First-principles data

| formula | theory | remark | standard deviation over sites of the filled Kohn-Sham defect level (charge -1) [eV] |
|---|---|---|---|
| one H sitting in an O vacancy of amorphous In-Ti oxide having In:Ti = 5:1 | DFT (r2SCAN) | a learned potential made the glass; not checked against measurements; leaves out levels buried in the valence band; some of its traps are shallow in r2SCAN, and may ionise in a larger cell | 0.21 |